Relaxed structures from a DFT study of Hf in place of Ti at the head-to-tail 90° domain wall on (101) in tetragonal PbTiO3

They can include metastable forms and reference structures, such as a clean host or a free molecule. Learned potentials proposed many of the starting structures, and made any amorphous part.

The defect with the wall at one place (HfO156Pb52Ti51), relaxed in r2SCAN+rVV10:
260
Lattice="5.7218 7.7498 0 -5.7218 7.7498 0 3.3436 -0.0001 37.0891" pbc="T T T"
O -4.195 5.813 0.399
O 1.527 5.813 0.4
O -4.195 9.688 0.4
O 1.527 9.688 0.4
O -1.322 1.938 0.456
O -1.322 5.813 0.456
O -1.322 9.688 0.456
O -1.322 13.563 0.456
O 0.128 3.876 1.823
O 0.128 7.75 1.823
O 5.85 7.751 1.823
O 0.129 11.625 1.823
Ti -0.06 1.938 2.082
Ti -0.06 5.813 2.082
Ti -0.06 9.688 2.082
Ti -0.06 13.563 2.081
Pb 2.702 3.876 2.211
Pb -3.02 7.751 2.211
Pb 2.702 7.75 2.211
Pb 2.702 11.625 2.211
O 1.48 1.938 3.257
O -1.383 5.813 3.272
O 1.479 5.813 3.257
O 4.34 5.813 3.272
O -1.383 9.688 3.271
O 1.479 9.688 3.257
O 4.339 9.688 3.271
O 1.48 13.563 3.256
O 2.798 3.876 4.673
O -2.924 7.751 4.673
O 2.798 7.75 4.673
O 2.798 11.625 4.673
Ti -3.171 5.813 4.941
Ti 2.55 5.813 4.942
Ti -3.171 9.688 4.942
Ti 2.551 9.688 4.942
Pb -0.427 3.875 5.055
Pb -0.427 7.751 5.055
Pb 5.295 7.75 5.054
Pb -0.427 11.626 5.054
O 1.24 1.939 6.119
O -1.612 5.813 6.113
O 1.24 5.813 6.12
O 4.11 5.813 6.113
O -1.612 9.688 6.113
O 1.24 9.688 6.119
O 4.11 9.688 6.113
O 1.24 13.563 6.117
O -0.305 3.876 7.536
O -0.305 7.75 7.536
O 5.418 7.751 7.535
O -0.304 11.625 7.535
Ti -0.559 1.938 7.799
Ti -0.559 5.813 7.799
Ti -0.559 9.688 7.799
Ti -0.558 13.563 7.798
Pb 2.183 3.877 7.919
Pb 2.183 7.749 7.919
Pb -3.538 7.752 7.916
Pb 2.184 11.624 7.916
O 1.009 1.939 8.967
O -1.867 5.813 8.979
O 1.008 5.813 8.969
O 3.857 5.813 8.98
O -1.867 9.689 8.979
O 1.009 9.687 8.967
O 3.855 9.687 8.979
O 1.012 13.563 8.962
O 2.309 3.876 10.393
O 2.309 7.75 10.393
O -3.412 7.752 10.39
O 2.31 11.624 10.39
Ti 2.062 1.94 10.656
Ti 2.062 5.813 10.662
Ti 2.062 9.687 10.656
Ti 2.066 13.563 10.652
Pb -0.92 3.876 10.768
Pb -0.92 7.75 10.768
Pb 4.802 7.748 10.772
Pb -0.92 11.628 10.772
O 0.744 1.939 11.832
O -2.095 5.813 11.824
O 0.744 5.813 11.837
O 3.623 5.813 11.831
O -2.097 9.687 11.827
O 0.744 9.687 11.832
O 3.625 9.689 11.827
O 0.744 13.563 11.822
O -0.782 3.877 13.239
O -0.782 7.749 13.239
O 4.941 7.753 13.244
O -0.78 11.623 13.244
Ti -0.98 5.813 13.511
Ti 4.739 5.813 13.519
Ti -0.987 9.682 13.508
Ti 4.735 9.694 13.508
Pb 1.76 3.879 13.619
Pb 1.76 7.747 13.619
Pb -3.967 7.754 13.594
Pb 1.755 11.623 13.594
O 0.567 13.563 14.63
O 0.548 1.943 14.663
O -2.323 5.813 14.695
O 0.553 5.813 14.667
O 3.409 5.813 14.719
O -2.318 9.699 14.707
O 0.548 9.683 14.663
O 3.404 9.678 14.707
O -3.815 7.756 16.046
O 1.907 11.62 16.046
O 1.933 3.88 16.072
O 1.934 7.746 16.072
Ti 1.927 1.93 16.34
Ti 1.927 9.696 16.34
Ti 1.953 13.563 16.3
Ti 1.95 5.813 16.353
Pb 4.782 7.828 16.406
Pb -0.94 11.548 16.406
Pb -0.923 3.893 16.458
Pb -0.923 7.734 16.458
O 0.469 1.961 17.516
O -2.373 5.813 17.485
O 0.488 5.813 17.527
O 3.357 5.813 17.528
O -2.384 9.661 17.495
O 0.47 9.665 17.517
O 3.338 9.715 17.495
O 0.501 13.563 17.461
O -0.917 3.89 18.907
O -0.917 7.736 18.907
O 4.783 7.835 18.889
O -0.939 11.541 18.889
Hf 5.002 5.813 19.145
Ti -0.697 5.813 19.194
Ti -0.712 9.663 19.196
Ti 5.01 9.713 19.196
Pb 2.206 3.83 19.34
Pb -3.451 7.736 19.333
Pb 2.206 7.796 19.34
Pb 2.271 11.64 19.333
O 0.615 1.955 20.373
O -2.232 5.813 20.369
O 0.602 5.813 20.388
O 3.394 5.813 20.412
O -2.258 9.671 20.375
O 0.615 9.671 20.372
O 3.464 9.705 20.375
O 0.726 13.563 20.467
O 2.13 3.869 21.803
O -3.566 7.763 21.808
O 2.13 7.757 21.803
O 2.156 11.613 21.808
Ti 2.359 13.563 22.038
Ti 2.391 1.942 22.073
Ti 2.38 5.813 22.073
Ti 2.391 9.684 22.073
Pb -0.378 3.886 22.195
Pb -0.378 7.74 22.195
Pb 5.379 7.749 22.2
Pb -0.343 11.627 22.2
O 0.825 1.93 23.239
O -2.037 5.813 23.228
O 0.806 5.813 23.237
O 0.825 9.696 23.239
O 3.691 5.813 23.255
O -2.021 9.697 23.252
O 3.701 9.679 23.252
O 0.83 13.563 23.257
O -0.486 3.874 24.659
O 5.24 7.749 24.665
O -0.486 7.752 24.659
O -0.481 11.627 24.665
Ti -0.233 5.813 24.925
Ti 5.493 5.813 24.934
Ti -0.23 9.688 24.927
Ti 5.492 9.688 24.927
Pb 2.748 3.877 25.047
Pb -2.975 7.743 25.038
Pb 2.748 7.749 25.047
Pb 2.746 11.633 25.038
O 1.077 1.941 26.106
O -1.8 5.813 26.09
O 1.075 5.813 26.103
O 3.926 5.813 26.101
O -1.794 9.69 26.096
O 1.077 9.685 26.106
O 3.927 9.686 26.096
O 1.079 13.563 26.115
O 2.624 3.876 27.522
O -3.097 7.751 27.52
O 2.624 7.75 27.522
O 2.624 11.625 27.52
Ti 2.881 1.937 27.782
Ti 2.881 5.813 27.788
Ti 2.881 9.689 27.782
Ti 2.877 13.563 27.784
Pb 0.136 3.875 27.905
Pb 0.136 7.75 27.905
Pb 5.858 7.752 27.906
Pb 0.137 11.624 27.906
O 1.313 1.938 28.954
O -1.534 5.813 28.96
O 1.313 5.813 28.954
O 4.188 5.813 28.967
O -1.534 9.687 28.963
O 1.313 9.688 28.954
O 4.188 9.689 28.963
O 1.314 13.563 28.956
O 0.013 3.876 30.379
O 0.013 7.75 30.379
O 5.735 7.751 30.38
O 0.014 11.625 30.38
Ti 0.268 5.813 30.644
Ti 5.99 5.813 30.644
Ti 0.269 9.688 30.643
Ti 5.99 9.688 30.643
Pb 3.249 3.875 30.761
Pb -2.473 7.75 30.76
Pb 3.248 7.751 30.761
Pb 3.248 11.625 30.76
O 1.58 1.938 31.82
O -1.299 5.813 31.811
O 1.579 5.813 31.821
O 4.423 5.813 31.813
O -1.299 9.688 31.812
O 1.58 9.688 31.82
O 4.423 9.688 31.812
O 1.579 13.563 31.821
O 3.122 3.875 33.237
O -2.6 7.75 33.237
O 3.122 7.75 33.237
O 3.122 11.625 33.237
Ti 3.364 1.938 33.501
Ti 3.364 5.813 33.502
Ti 3.363 9.688 33.501
Ti 3.363 13.563 33.501
Pb 0.628 3.876 33.612
Pb 0.628 7.75 33.612
Pb 6.349 7.75 33.612
Pb 0.628 11.625 33.612
O 1.803 1.938 34.666
O -1.041 5.813 34.681
O 1.803 5.813 34.666
O 4.681 5.813 34.682
O -1.041 9.688 34.682
O 1.803 9.688 34.666
O 4.681 9.688 34.682
O 1.803 13.563 34.666
O 0.483 3.875 36.075
O 0.483 7.75 36.075
O 6.205 7.75 36.075
O 0.483 11.625 36.075
Pb 3.634 3.876 36.44
Ti 0.658 5.813 36.354
Ti 6.38 5.813 36.354
Pb -2.088 7.75 36.44
Pb 3.634 7.75 36.44
Ti 0.658 9.688 36.354
Ti 6.38 9.688 36.354
Pb 3.634 11.625 36.44

The defect with the wall at one place (HfO156Pb52Ti51), relaxed in r2SCAN+rVV10:
260
Lattice="5.7218 7.7498 0 -5.7218 7.7498 0 3.1135 -0.0001 37.0891" pbc="T T T"
O 1.313 1.938 0.398
O 1.313 5.813 0.398
O 1.313 9.688 0.398
O 1.313 13.563 0.398
O -1.536 5.813 0.454
O 4.186 5.813 0.454
O -1.536 9.688 0.454
O 4.186 9.688 0.454
O -0.085 3.876 1.82
O -0.085 7.75 1.82
O 5.637 7.751 1.82
O -0.085 11.625 1.82
Ti -0.275 1.938 2.076
Ti -0.275 5.813 2.076
Ti -0.275 9.688 2.076
Ti -0.275 13.563 2.076
Pb 2.486 3.876 2.204
Pb -3.236 7.751 2.204
Pb 2.486 7.75 2.204
Pb 2.486 11.625 2.204
O 1.266 1.938 3.253
O -1.596 5.813 3.268
O 1.266 5.813 3.253
O 4.126 5.813 3.268
O -1.596 9.688 3.268
O 1.266 9.688 3.253
O 4.126 9.688 3.268
O 1.266 13.563 3.252
O 2.585 3.876 4.669
O -3.137 7.751 4.669
O 2.585 7.75 4.669
O 2.585 11.625 4.669
Ti -3.385 5.813 4.935
Ti 2.336 5.813 4.935
Ti -3.385 9.688 4.935
Ti 2.336 9.688 4.935
Pb -0.641 3.876 5.045
Pb -0.641 7.75 5.045
Pb 5.081 7.751 5.045
Pb -0.641 11.625 5.045
O 1.028 1.939 6.114
O -1.825 5.813 6.108
O 1.028 5.813 6.115
O 3.897 5.813 6.107
O -1.825 9.688 6.107
O 1.028 9.688 6.114
O 3.897 9.688 6.107
O 1.027 13.563 6.113
O -0.516 3.876 7.53
O -0.517 7.75 7.53
O 5.206 7.751 7.53
O -0.516 11.625 7.53
Ti -0.773 1.938 7.79
Ti -0.772 5.813 7.79
Ti -0.773 9.688 7.79
Ti -0.771 13.563 7.789
Pb 1.97 3.877 7.909
Pb 1.97 7.749 7.909
Pb -3.751 7.752 7.908
Pb 1.97 11.624 7.908
O 0.796 1.939 8.961
O -2.079 5.813 8.973
O 0.795 5.813 8.963
O 3.645 5.813 8.972
O -2.079 9.688 8.972
O 0.796 9.687 8.961
O 3.643 9.688 8.972
O 0.798 13.563 8.957
O 2.099 3.876 10.387
O -3.624 7.751 10.385
O 2.099 7.75 10.387
O 2.098 11.625 10.385
Ti 1.844 1.94 10.647
Ti 1.844 9.687 10.647
Ti 1.846 13.563 10.644
Ti 1.845 5.813 10.652
Pb -1.136 3.878 10.759
Pb -1.136 7.748 10.759
Pb 4.586 7.748 10.76
Pb -1.136 11.628 10.76
O 0.533 1.942 11.827
O -2.31 5.813 11.819
O 0.534 5.813 11.831
O 3.413 5.813 11.818
O -2.31 9.686 11.816
O 0.533 9.685 11.827
O 3.412 9.69 11.817
O 0.531 13.563 11.817
O -1.002 3.879 13.239
O -1.002 7.747 13.239
O 4.723 7.753 13.24
O -0.999 11.623 13.239
Ti -1.235 5.813 13.504
Ti 4.493 5.813 13.503
Ti -1.232 9.684 13.494
Ti 4.49 9.692 13.494
Pb 1.502 3.879 13.619
Pb 1.502 7.747 13.619
Pb -4.219 7.756 13.602
Pb 1.502 11.62 13.602
O 0.336 13.563 14.641
O 0.319 1.945 14.67
O -2.56 5.813 14.684
O 0.322 5.813 14.681
O 3.177 5.813 14.693
O -2.548 9.699 14.685
O 0.319 9.682 14.67
O 3.174 9.677 14.685
O 1.668 3.877 16.081
O 1.668 7.749 16.081
O -4.075 7.754 16.055
O 1.647 11.622 16.055
Ti 1.523 13.563 16.317
Ti 1.479 1.928 16.362
Ti 1.496 5.813 16.367
Pb 4.216 7.814 16.396
Ti 1.479 9.698 16.362
Pb -1.505 11.561 16.396
Pb -1.475 3.879 16.45
Pb -1.475 7.747 16.45
O -2.721 5.813 17.48
O 3.006 5.814 17.505
O -2.739 9.661 17.486
O 2.983 9.716 17.486
O 0.159 13.563 17.505
O 0.116 1.962 17.554
O 0.137 5.813 17.562
O 0.116 9.665 17.554
O 4.368 3.789 18.907
O -1.335 7.736 18.918
O 4.368 7.837 18.907
O 4.387 11.64 18.918
Hf 4.572 5.813 19.141
Ti -1.135 5.813 19.194
Ti -1.147 9.664 19.201
Ti 4.575 9.712 19.201
Pb -3.889 7.738 19.347
Pb 1.833 11.638 19.347
Pb 1.765 3.832 19.354
Pb 1.765 7.793 19.354
O 3.032 1.92 20.382
O 0.168 5.814 20.397
O 2.967 5.814 20.416
O 0.182 9.668 20.386
O 3.033 9.706 20.382
O 5.904 9.708 20.386
O 3.059 13.563 20.374
O 0.295 13.563 20.479
O 1.699 3.87 21.809
O 1.699 7.756 21.809
O 7.445 7.763 21.814
O 1.723 11.613 21.814
Ti 1.928 13.563 22.044
Ti 1.96 1.943 22.079
Ti 1.952 5.813 22.077
Ti 1.96 9.683 22.08
Pb -0.806 3.887 22.194
Pb -0.806 7.739 22.194
Pb 4.95 7.748 22.198
Pb -0.772 11.627 22.199
O 0.377 5.813 23.243
O 0.396 9.695 23.247
O 6.117 9.681 23.247
O 3.254 13.563 23.234
O 3.27 1.947 23.258
O 3.261 5.813 23.259
O 6.122 5.813 23.265
O 3.27 9.679 23.258
O 4.808 3.877 24.671
O 4.808 7.748 24.671
O -0.919 7.752 24.666
O 4.803 11.624 24.666
Ti -0.664 5.813 24.927
Ti 5.062 5.813 24.938
Ti -0.661 9.688 24.93
Ti 5.061 9.688 24.93
Pb 2.318 3.877 25.049
Pb -3.405 7.743 25.04
Pb 2.318 7.749 25.049
Pb 2.317 11.633 25.04
O 3.494 1.94 26.1
O 0.642 5.813 26.109
O 3.493 5.813 26.105
O 6.367 5.813 26.121
O 0.644 9.685 26.112
O 3.494 9.686 26.1
O 6.366 9.69 26.112
O 3.488 13.563 26.095
O 2.189 3.876 27.527
O 2.189 7.75 27.527
O 7.911 7.751 27.524
O 2.189 11.625 27.524
Ti 2.446 1.937 27.784
Ti 2.446 5.813 27.789
Ti 2.446 9.689 27.784
Ti 2.443 13.563 27.785
Pb -0.298 3.875 27.904
Pb -0.298 7.75 27.904
Pb 5.424 7.752 27.905
Pb -0.297 11.623 27.905
O 3.752 1.937 28.966
O 0.877 5.813 28.958
O 3.753 5.813 28.97
O 6.601 5.813 28.959
O 0.878 9.688 28.957
O 3.752 9.689 28.966
O 6.599 9.688 28.957
O 3.752 13.563 28.964
O 5.297 3.875 30.383
O -0.425 7.75 30.382
O 5.297 7.751 30.383
O 5.297 11.625 30.382
Ti -0.169 5.813 30.643
Ti 5.552 5.813 30.644
Ti -0.169 9.687 30.643
Ti 5.553 9.688 30.643
Pb 2.811 3.875 30.758
Pb -2.91 7.75 30.757
Pb 2.811 7.751 30.758
Pb 2.811 11.625 30.757
O 3.984 1.938 31.813
O 1.14 5.813 31.822
O 3.984 5.813 31.814
O 6.862 5.813 31.823
O 1.141 9.687 31.822
O 3.984 9.688 31.813
O 6.862 9.688 31.822
O 3.984 13.563 31.813
O 2.681 3.875 33.238
O 2.681 7.75 33.238
O 8.402 7.75 33.237
O 2.68 11.625 33.237
Ti 2.922 1.938 33.499
Ti 2.923 5.813 33.499
Ti 2.922 9.688 33.499
Ti 2.922 13.563 33.499
Pb 0.187 3.876 33.608
Pb 0.187 7.75 33.608
Pb 5.909 7.75 33.608
Pb 0.187 11.625 33.608
O 4.239 1.938 34.682
O 1.36 5.813 34.665
O 4.239 5.813 34.682
O 7.082 5.813 34.665
O 1.36 9.688 34.665
O 4.239 9.688 34.682
O 7.082 9.688 34.665
O 4.239 13.563 34.682
O 5.761 3.875 36.074
O 0.039 7.75 36.074
O 5.761 7.75 36.074
O 5.761 11.625 36.074
Pb 3.191 3.876 36.434
Ti 0.214 5.813 36.35
Ti 5.936 5.813 36.35
Pb -2.53 7.75 36.434
Pb 3.191 7.751 36.434
Ti 0.214 9.688 36.35
Ti 5.936 9.688 36.35
Pb 3.191 11.625 36.434

The defect with the wall at one place (HfO156Pb52Ti51), relaxed in r2SCAN+rVV10:
260
Lattice="5.7218 7.7498 0 -5.7218 7.7498 0 2.8701 -0.0001 37.0891" pbc="T T T"
O 1.317 1.938 0.395
O 1.317 5.813 0.395
O 1.317 9.688 0.395
O 1.317 13.563 0.395
O -1.532 5.813 0.451
O 4.19 5.813 0.451
O -1.532 9.688 0.451
O 4.19 9.688 0.451
O -0.081 3.876 1.817
O -0.081 7.751 1.817
O 5.641 7.751 1.817
O -0.081 11.626 1.817
Ti -0.269 1.938 2.075
Ti -0.269 5.813 2.075
Ti -0.269 9.688 2.075
Ti -0.269 13.563 2.075
Pb 2.493 3.876 2.204
Pb -3.228 7.751 2.204
Pb 2.493 7.751 2.204
Pb 2.493 11.626 2.204
O 1.27 1.938 3.251
O -1.592 5.813 3.265
O 1.27 5.813 3.251
O 4.13 5.813 3.265
O -1.592 9.688 3.265
O 1.27 9.688 3.251
O 4.13 9.688 3.265
O 1.27 13.563 3.251
O 2.59 3.876 4.666
O -3.132 7.751 4.666
O 2.59 7.751 4.666
O 2.59 11.626 4.666
Ti -3.379 5.813 4.934
Ti 2.342 5.813 4.934
Ti -3.379 9.688 4.934
Ti 2.342 9.688 4.934
Pb -0.635 3.876 5.045
Pb -0.635 7.751 5.045
Pb 5.087 7.751 5.045
Pb -0.635 11.625 5.045
O 1.033 1.938 6.112
O -1.819 5.813 6.105
O 1.033 5.813 6.112
O 3.903 5.813 6.104
O -1.819 9.688 6.105
O 1.033 9.688 6.112
O 3.903 9.688 6.105
O 1.033 13.563 6.112
O -0.511 3.876 7.528
O -0.511 7.75 7.528
O 5.21 7.751 7.527
O -0.511 11.625 7.527
Ti -0.767 1.938 7.789
Ti -0.766 5.813 7.789
Ti -0.767 9.688 7.789
Ti -0.767 13.563 7.788
Pb 1.977 3.876 7.91
Pb -3.745 7.751 7.91
Pb 1.977 7.75 7.91
Pb 1.976 11.625 7.91
O 0.8 1.938 8.961
O -2.073 5.813 8.97
O 0.8 5.813 8.96
O 3.648 5.813 8.969
O -2.074 9.688 8.969
O 0.8 9.688 8.961
O 3.648 9.689 8.969
O 0.801 13.563 8.959
O 2.103 3.875 10.385
O -3.62 7.751 10.384
O 2.103 7.751 10.385
O 2.102 11.625 10.384
Ti 1.847 1.939 10.648
Ti 1.849 5.813 10.649
Ti 1.847 9.688 10.648
Ti 1.847 13.563 10.647
Pb -1.132 3.878 10.761
Pb -1.132 7.748 10.761
Pb 4.591 7.749 10.762
Pb -1.131 11.627 10.762
O 0.539 1.941 11.828
O -2.306 5.813 11.816
O 0.542 5.813 11.829
O 3.419 5.813 11.812
O -2.305 9.687 11.814
O 0.539 9.685 11.828
O 3.417 9.69 11.814
O 0.539 13.563 11.824
O -1.003 3.879 13.239
O -1.003 7.748 13.239
O 4.721 7.753 13.24
O -1.001 11.623 13.24
Ti -1.254 5.813 13.505
Ti 4.477 5.813 13.503
Ti -1.244 9.684 13.495
Ti 4.478 9.692 13.495
Pb 1.487 3.876 13.621
Pb 1.487 7.75 13.621
Pb -4.234 7.753 13.622
Pb 1.487 11.623 13.622
O 0.31 1.94 14.678
O -2.572 5.813 14.681
O 0.309 5.813 14.679
O 3.159 5.813 14.675
O -2.557 9.696 14.68
O 0.31 9.687 14.678
O 3.165 9.681 14.68
O 0.318 13.563 14.666
O 1.635 3.875 16.088
O -4.107 7.75 16.083
O 1.635 7.752 16.089
O 1.615 11.626 16.083
Ti 1.402 1.934 16.379
Ti 1.403 5.813 16.365
Pb 4.128 7.816 16.408
Ti 1.402 9.692 16.379
Pb -1.594 11.56 16.408
Ti 1.429 13.563 16.354
Pb -1.572 3.877 16.463
Pb -1.572 7.749 16.464
O -2.769 5.813 17.508
O 2.951 5.813 17.494
O -2.774 9.665 17.507
O 2.947 9.712 17.507
O 0.074 1.97 17.565
O 0.084 5.813 17.566
O 0.074 9.656 17.565
O 0.1 13.563 17.553
O -1.415 7.736 18.921
O 4.32 7.839 18.908
O -1.401 11.537 18.908
O 4.307 11.64 18.921
Hf 4.35 5.813 19.146
Ti -1.393 5.813 19.202
Ti -1.392 9.669 19.217
Ti 4.33 9.707 19.217
Pb 1.414 3.86 19.356
Pb -4.206 7.761 19.359
Pb 1.414 7.766 19.356
Pb 1.515 11.615 19.359
O 2.868 1.926 20.4
O 0.006 5.813 20.375
O 2.802 5.813 20.445
O 0.023 9.659 20.376
O 2.868 9.7 20.4
O 5.745 9.717 20.376
O 2.892 13.563 20.394
O 5.865 5.813 20.457
O 1.476 3.873 21.809
O 1.477 7.754 21.81
O 7.228 7.766 21.807
O 1.506 11.61 21.807
Ti 1.685 13.563 22.044
Ti 1.718 1.949 22.075
Ti 1.727 5.813 22.069
Ti 1.718 9.677 22.075
Pb -1.055 3.895 22.194
Pb -1.055 7.731 22.193
Pb 4.699 7.759 22.203
Pb -1.023 11.616 22.204
O 0.143 5.813 23.238
O 0.162 9.697 23.243
O 5.884 9.679 23.243
O 3.022 13.563 23.234
O 3.033 1.954 23.255
O 3.028 5.813 23.268
O 5.891 5.813 23.256
O 3.033 9.672 23.255
O 4.572 3.878 24.662
O 4.572 7.748 24.662
O -1.156 7.753 24.659
O 4.565 11.623 24.659
Ti -0.902 5.813 24.919
Ti 4.819 5.813 24.933
Ti -0.902 9.686 24.928
Ti 4.82 9.689 24.928
Pb 2.075 3.877 25.046
Pb -3.647 7.742 25.037
Pb 2.075 7.748 25.046
Pb 2.075 11.634 25.037
O 3.257 1.941 26.097
O 0.404 5.813 26.102
O 3.258 5.813 26.104
O 6.129 5.813 26.112
O 0.405 9.685 26.107
O 3.257 9.685 26.097
O 6.127 9.691 26.107
O 3.25 13.563 26.09
O 1.95 3.876 27.523
O 1.95 7.749 27.523
O 7.672 7.751 27.519
O 1.95 11.625 27.519
Ti 2.206 1.937 27.781
Ti 2.206 5.813 27.787
Ti 2.206 9.688 27.781
Ti 2.203 13.563 27.78
Pb -0.538 3.876 27.902
Pb -0.538 7.749 27.902
Pb 5.184 7.752 27.903
Pb -0.538 11.624 27.903
O 3.512 1.937 28.962
O 0.637 5.813 28.953
O 3.513 5.813 28.968
O 6.361 5.813 28.953
O 0.638 9.688 28.953
O 3.512 9.689 28.962
O 6.36 9.687 28.953
O 3.512 13.563 28.96
O 5.058 3.875 30.378
O -0.664 7.75 30.378
O 5.058 7.751 30.378
O 5.058 11.625 30.378
Ti -0.41 5.813 30.641
Ti 5.312 5.813 30.64
Ti -0.41 9.687 30.64
Ti 5.312 9.688 30.64
Pb 2.571 3.875 30.757
Pb -3.152 7.75 30.756
Pb 2.571 7.751 30.757
Pb 2.57 11.625 30.756
O 3.745 1.938 31.81
O 0.901 5.813 31.819
O 3.745 5.813 31.811
O 6.622 5.813 31.818
O 0.901 9.688 31.818
O 3.745 9.688 31.81
O 6.623 9.688 31.818
O 3.744 13.563 31.809
O 2.442 3.875 33.234
O 2.442 7.75 33.234
O 8.163 7.75 33.233
O 2.441 11.625 33.233
Ti 2.682 1.938 33.497
Ti 2.683 5.813 33.497
Ti 2.682 9.688 33.497
Ti 2.682 13.563 33.496
Pb -0.053 3.875 33.607
Pb -0.053 7.75 33.607
Pb 5.668 7.75 33.606
Pb -0.053 11.625 33.606
O 4 1.938 34.679
O 1.121 5.813 34.662
O 3.999 5.813 34.679
O 6.843 5.813 34.661
O 1.121 9.688 34.661
O 3.999 9.688 34.679
O 6.843 9.688 34.661
O 3.999 13.563 34.678
O 5.522 3.875 36.071
O -0.2 7.75 36.071
O 5.522 7.75 36.071
O 5.522 11.625 36.071
Ti -0.025 5.813 36.349
Ti 5.697 5.813 36.348
Ti -0.025 9.688 36.348
Ti 5.697 9.688 36.348
Pb 2.952 3.876 36.434
Pb -2.77 7.75 36.433
Pb 2.952 7.751 36.433
Pb 2.952 11.625 36.433
